compound & space group & system & functional & remark & result \\
\hline
one Cr atom on free-standing monolayer 1T-TiS2 with one S vacancy in the upper face & - & - & r2SCAN+rVV10 & not checked against measurements; assumes that the spin changes freely & barrier to pass through the sheet from where it lands (from above) 1.46 eV; barrier to pass through the sheet from where it lands (from below) 1.92 eV \\
the gas-phase dissociative ionization e⁻ + PdOF → PdF + O⁺ + 2 e⁻ & - & - & r2SCAN-D4//ωB97X-D3(BJ) & not checked against measurements & thermochemical threshold energy at 0 K 17.24 eV \\
adsorbate-free TiN(100) & - & etch step *NH + HF(g) → F (on 1 Ti) + *NH-H (HF splitting its H-F bond; once the site has reacted with 1 HF), 1.16 nm^2 surface supercell & transition-state theory on rev-vdW-DF2//r2SCAN+rVV10 & not checked against measurements; a barrierless path may exist; a higher saddle may lie on the way & log10 of the rate of crossing the barrier in s⁻¹ (from the gas at 1 Torr, per free site, 250 °C) 3.8; log10 of the rate of crossing the barrier in s⁻¹ (from the gas at 1 Torr, per free site, 600 °C) 3.4; log10 of the rate constant of crossing the barrier in s⁻¹ (from the adsorbed state, 25 °C) -3.1; log10 of the rate constant of crossing the barrier in s⁻¹ (from the adsorbed state, 250 °C) 3.9; log10 of the rate constant of crossing the barrier in s⁻¹ (from the adsorbed state, 600 °C) 7.7 \\
Cl-for-Si substitution at the (101) twin interface in TiSi$_2$ with the C54 structure & - & replacing Si at 2.1 Å from the GB plane, one solute per 0.80 nm² of boundary, axes chosen so that a < b < c & r²SCAN & not checked against measurements & segregation energy from a substitutional site in bulk TiSi2 (negative if bound) 0.44 eV \\
monoclinic (P21/c) ZrO2 with Ce on 12.5% of the cation sites & - & stress-free, one quasi-random Zr28Ce4O64 cell & GGA-PBEsol & not checked against measurements & mean optical permittivity 5.56 \\
bare amorphous Al2O3 & - & reaction Al* + 3 HCl(g) + CO(g) → Al vacancy holding 3 H + AlCl3(CO)(g) at a top Al atom (originally bonded to 3 O), 1.11 nm² cell & HSE06-D3(BJ)//r2SCAN+rVV10 & not checked against measurements; one patch of a glass that a learned potential made & overall reaction energy per atom removed -2.60 eV \\
rupture of the Si–O linkage of Si(OSiH$_3$)$_3$-OH (a molecular model of SiO$_2$) on attack by HF together with CH3COOH in water & - & 3 extra explicit H2O, [preassociated etchant] = 1 M, associative mechanism & PBE0-D3(BJ)/SMD//B3LYP-D4 & this method missed its lab check & Gibbs energy barrier at 25 °C (largest rise from the reactants or any minimum reached first) 57.1 kJ/mol; log10 of the Eyring rate per bond in s⁻¹ (25 °C, 1 mol/L of preassociated etchant) 2.8 \\
Cs_i in a-SiN:H ([H] = 20 at.%) & - & net charge +1, Fermi energy at midgap, cell average over ground-state sites & DD-PBE0 on r2SCAN geometries & not checked against measurements; the glass is a bond-switching model; the glass settled further in some cells; the guest binds to a flaw of the glass in some cells & solution energy (against a free Cs atom) -1.41 eV \\
H at an interstitial site near the interface between the MoS$_2$ monolayer and its amorphous HfO$_2$ overlayer & - & on the a-HfO$_2$ side, 5.9 Å from interface 2, bonds: 1 O at charge +1, 2 Hf at charge -1 & HISS & one site in one model; shallow levels aren't counted & stable charge across the gap of monolayer MoS2 1 e \\
amorphous InGaZnO4 & - & O atom (neighbours Ga at 1.85 Å (which has 4 O), In at 2.18 Å (6 O), In at 2.26 Å (6 O), In at 2.64 Å (4 O); 2.97 Å from the defect) at an O vacancy (charge +1; the missing O was bonded to 2 In and 1 Ga; nearest metals In at 1.9 Å, In at 2.0 Å, Ga at 2.6 Å, Ga at 2.7 Å and In at 3.5 Å) & r²SCAN & not checked against measurements; a learned potential made the glass & isotropic ¹⁷O hyperfine coupling -38.1 MHz; principal ¹⁷O hyperfine value (smallest in size) -30.7 MHz; principal ¹⁷O hyperfine value (middle in size) -30.9 MHz; principal ¹⁷O hyperfine value (largest in size) -52.6 MHz \\
gas-phase dissociative electron attachment e⁻ + 1,3-C4H6 → CH2CHCHCH⁻ + H & - & parent molecule: 1,3-butadiene & CCSD(T)//ωB97X-D3(BJ) & not checked against measurements & thermochemical threshold energy at 0 K 3.66 eV \\
wurtzite Al0.83Sc0.17N with In on 4.17% of the cation sites & - & stress-free, one quasi-random Al38Sc8In2N48 cell, uniform polarization reversal through the layered hexagonal structure & r²SCAN & the same calculation in r2SCAN+rVV10 missed its lab check; real films switch at far lower fields & intrinsic coercive field from the path's steepest slope (forward) 24.6 MV/cm; intrinsic coercive field from the path's steepest slope (backward) 24.5 MV/cm \\
alpha-quartz SiO2 & P3221 & vanadium (V, which isn't a vacancy) on Si's site, in its lowest form at each charge & HSE & the supercell may bias an open shell's anisotropy; not checked against measurements & lowest principal value of the elastic dipole (positive if it expands the crystal) (charge -1, Fermi level at the valence band top) 0.5 eV; middle principal value of the elastic dipole (positive if it expands the crystal) (charge -1, Fermi level at the valence band top) 2.4 eV; highest principal value of the elastic dipole (positive if it expands the crystal) (charge -1, Fermi level at the valence band top) 6.9 eV \\
one Sb adatom on free-standing monolayer h-BN with a four-atom hole (one N and its three neighbours) whose 6 rim atoms each carry one H & - & adsorbed state, 74-atom supercell of the sheet & r2SCAN+rVV10 & - & highest filled level relative to the vacuum (on the atom's side) -5.89 eV; lowest empty level relative to the vacuum (on the atom's side) -3.41 eV \\
orthorhombic tritantalum pentanitride & - & H$_{i}$ & HSE & - & distance from the H atom to its nearest neighbour, N (charge +1) 1.04 Å \\
otherwise hydrogen-terminated Si(001) 2x1 surface & - & reaction Si3H8(g) → SiH(SiH3)2* + H* (dissociative adsorption) at the two atoms of one dimer (bare Ge and bare Ge), periodic surface cell, 2.36 nm² & RPBE//r2SCAN+rVV10 & r2SCAN+rVV10 missed its lab check on barriers & activation barrier (from the adsorbed state) 0.48 eV; transition-state energy (relative to the separated reactants) 0.65 eV; reverse barrier 1.63 eV; overall barrier (largest rise from any state to a later one) 0.65 eV \\
(0001) surface of β-Si$_3$N$_4$ bearing 6.0 NH$_2$ and 6.0 NH per square nanometer & - & band of the antisymmetric C-H stretch of CH3 bonded to Si (6 modes per cell) at the reacting site after the step N-H* + SiMe3Cl → N-SiMe3* + HCl, supercell cross-section 1.5 nm² & rev-vdW-DF2 & the product may have lower forms & mean length of the stretching bonds 1.103 Å \\
W & Im-3m & under a constant hydrostatic tension of 2 GPa, in tension along [111], other stresses relaxed, stress and strain counted from the hydrostatic state & RPBE & not checked against measurements & ideal tensile strength (first peak of the true stress) 37.0 GPa; engineering tensile strain at the peak stress 25 % \\
hexagonal La2O3 & P-3m1 & Sr on La's site & r2SCAN with HSE06 band edges & r2SCAN misplaces the host's 4f levels; the host's gap may be too narrow; the carriers probably lie mostly on the host's atoms; this method missed its lab check & transition level above valence band (+1/-1) 0.85 eV; transition level below conduction band (+1/-1) 4.44 eV \\
cubic zinc monosulfide & - & Sb$_{S}$ & HSE & not checked against measurements & emission width at 300 K (electron capture at charge 0) 0.39 eV \\
m-zirconium(IV) oxide & - & F$_{i}$-H$_{i}$ associate, charge -1, spin 1/2, about C1 symmetry, nucleus: Zr with 7 O at 2.06 to 2.28 Å, 3.34 Å from the atom with the most spin & DD-PBE0 on HSE06 geometries & this charge is never the stable one & net spin on the atom (in its Voronoi cell) 0.036 electrons \\
gas-phase dissociation SiCl2(OiPr) → SiCl2 + OiPr & - & - & PBE0-D3(BJ)//ωB97X-D3(BJ) & not checked against measurements & bond dissociation energy at 0 K 3.11 eV \\
reaction VO$_2$(OH)(g) + e⁻ → VO(OH)⁺(g) + O⁻(g) + e⁻ & - & - & PBE0-D3(BJ)//ωB97X-D3(BJ) & not checked against measurements & thermochemical threshold energy at 0 K 12.10 eV \\
F on O's site in amorphous In-Ga oxide (In:Ga = 1:5) & - & at an O site originally bonded to Ga at 1.87 Å, Ga at 1.94 Å, In at 2.16 Å & HSE & a learned potential made the glass; not checked against measurements; one site in one model & transition level below conduction band (+1/-1) 0.14 eV \\